DFT results

crystal	space group	method	remark	result
AgF$_4$Ru	P2$_1$/c	DFT-r2SCAN	the magnetic order is undecided	net spin moment 0.17 μB per atom
CoIn$_4$MgSr	P4/mmm	DFT-r2SCAN	-	rigidity modulus 34 GPa; Young's modulus 83 GPa
Cs$_2$La$_3$SbTe$_4$	R-3m	r²SCAN+rVV10	-	heat of formation -1.71 eV per atom
Mg2Ni3GaO8	C2/m	DFT-r2SCAN	-	cell volume per atom 10.0 A^3/atom
RbTe$_4$Tl$_3$	C2/m	DFT-PBEsol	-	cell volume per atom 33.0 A^3/atom
InTe$_3$YZn	Cmcm	r²SCAN+rVV10	-	mass of tellurium liberated in step 1 relative to initial sample mass 9.8 %
BaLiSe$_4$Ta	I-4	DD-r²SCANH with spin-orbit coupling	-	calculated E$_g$ 2.93 eV
two-layer pseudowollastonite (CaO$_3$Si)	C2/c	DFT-r2SCAN	-	net spin moment 0.00 μB per atom